We ran PBEsol on the band of the bend of OH bonded to Hf and Si (mixed with the bend of OH bonded to Si; motion of the slab's own bonds; the higher in wavenumber of 2 such; 2 modes per cell) at the reacting site before the step Hf-O-H* + SiCl4 → Hf-O-SiCl3* + HCl (earlier: HfCl4 binds at O-H and loses Cl as HCl, then H2O replaces the grafted group's Cl with OH, releasing HCl (three times)) on α-cristobalite SiO2(101) surface with 4.9 single silanol groups per nm² (slab model with a cell area of 1.6 nm²) (remark: not checked against measurements; rough, from few k-points) and found that its infrared band strength per cell, summed over the two in-plane axes is 430 km/mol.
We ran PBEsol on the band of the O-H stretch of OH bonded to two Ta (the lower in wavenumber of 2 such; one mode per cell) on Ta2O5 (amorphous, surface OH: 4.7 nm⁻²) (slab model with a cell area of 1.3 nm²) (remark: not checked against measurements; one small patch, and a learned potential made the glass; rough, from few k-points) and found that its infrared band strength per cell, summed over the two in-plane axes is 120 km/mol.
We ran r2SCAN+rVV10 on the band of the N-N stretch of NH2 bonded to N and Ru (mixed with the skeletal bend at Ru bonded to N and 9 Ru; one mode per cell) at the reacting site after the step N2H4 → NHNH2* + H* (N2H4 dissociates at a bond to H) on bare Ru(0001) (1.0 nm² cell) (remark: not checked against measurements; the product may have lower forms) and found that its out-of-plane IR intensity per cell is 3.3 km/mol.
We ran PBEsol on the band of the C-C stretch of CH bonded to two C and Ru (mixed with the skeletal bend at Ru bonded to five C and three Si; the lower in wavenumber of 2 such; one mode per cell) at the reacting site after the step Si-H* + RuCp2 → Si-Ru(C5H5)* + CpH on Si(100)-(2×1), with one H on each dimer atom (1.2 nm² cell) (remark: not checked against measurements; the product may have lower forms) and found that its out-of-plane IR intensity per cell is 3.6 km/mol.
We ran r2SCAN+rVV10 on the band of the symmetric Hf-N stretch of N bonded to two C and Hf (mixed with the rock of CH3 bonded to N; one mode per cell) at the reacting site after the step Ge-H* + Hf(NMe2)4 → Ge-Hf(NMe2)3* + HNMe2 on H/Ge(100)-(2×1) at 1 ML coverage (one H on each dimerized Ge) (slab model with a cell area of 1.3 nm²) (remark: not checked against measurements; this method's intensities are noisy on Si and Ge, and weak ones by twofold or more; the product may have lower forms) and found that its out-of-plane IR intensity per cell is 2.2 km/mol.
We ran r2SCAN+rVV10 on the band of the bend of OH bonded to two Hf (mixed with the Hf-O stretch of OH bonded to two Hf; the 5th highest in wavenumber of 5 such; one mode per cell) at the reacting site after the step O-HfCl3* + H2O → O-HfCl2(OH)* + HCl (earlier: HfCl4 binds at O-H and loses Cl as HCl) on hydroxylated m-HfO2(-111) with 2.3 terminal and 2.3 bridging OH groups per nm² (slab model with a cell area of 1.3 nm²) (remark: not checked against measurements; the product may have lower forms) and found that its out-of-plane IR intensity per cell is 13 km/mol.
We ran r2SCAN+rVV10 on the band of the O-H stretch of hydrogen-bonded OH bonded to two Zr (3 modes per cell) on hydroxylated (-111) surface of monoclinic ZrO2 with 2.3 terminal OH/nm², 2.3 bridging OH/nm² and 2.3 H2O/nm² (slab model with a cell area of 1.3 nm²) (remark: not checked against measurements) and found that its out-of-plane IR intensity per cell is 43 km/mol.
We ran PBEsol on the band of the O-H stretch of hydrogen-bonded OH bonded to two Al (the 3rd highest in wavenumber of 3 such; one mode per cell) at the reacting site after the step O-H* + MoF6 → O-MoF5* + HF on hydroxylated α-Al2O3(0001), with 15.3 bridging OH per nm² (1.4 nm² cell) (remark: not checked against measurements; the product may have lower forms; rough, from few k-points) and found that its infrared band strength per cell, summed over the two in-plane axes is 710 km/mol.
We ran PBEsol on the band of the scissor of CH2 bonded to C and N (mixed with the antisymmetric deformation of CH3 bonded to C; the higher in wavenumber of 2 such; one mode per cell) at the reacting site after the step Hf(NEtMe)4 → Hf(NEtMe)3* + NEtMe* on pristine (0001) face of beta-Si3N4 (slab model with a cell area of 1.5 nm²) (remark: not checked against measurements; the product may have lower forms; rough, from few k-points) and found that its infrared band strength per cell, summed over the two in-plane axes is 1.3 km/mol.
We ran rev-vdW-DF2 on the band of the torsion of CH3 bonded to N (mixed with the skeletal bend at Hf bonded to three N and Si; motion of the slab's own bonds; 4 modes per cell) at the reacting site after the step Si-H* + Hf(NMe2)4 → Si-Hf(NMe2)3* + HNMe2 on H-passivated Si0.5Ge0.5(100)-2×1 surface with one H atom per dimer atom (slab model with a cell area of 1.2 nm²) (remark: not checked against measurements; one random arrangement of the alloy; the product may have lower forms) and found that its out-of-plane IR intensity per cell is 11 km/mol.
When the band of the bend of CH bonded to two C (the 3rd highest in wavenumber of 8 such; 2 modes per cell) at the reacting site after the step aniline → NHPh* + H* (aniline dissociates at a bond to H) on bare (111)-oriented Cu (slab model with a cell area of 0.9 nm²) is calculated with rev-vdW-DF2 (remark: not checked against measurements; the product may have lower forms), the out-of-plane IR intensity per cell is 0.9 km/mol.